Computed values

Task: estimate the r2SCAN result for Si at the Ru(0001)/O-terminated α-quartz SiO2(0001) coincidence interface (substituting on the most compressed Ru site, one solute atom per 0.82 nm², matched at 13:4 surface cells, rotated by 13.9°, SiO2 strained by -0.9% and -0.9%) (remark: not checked against measurements; an idealized interface, with no sites tried inside the SiO2; a lower, rearranged form isn't counted).
Answer: segregation energy from a substitutional site in bulk Ru (negative if bound) -1.26 eV